Simulation summary

| formula | method | calculated band gap [eV] | experimental value |
|---|---|---|---|
| emplectite BiCuS2 | HSE06 | 1.33 | band gap 1.65 eV (approximate value) |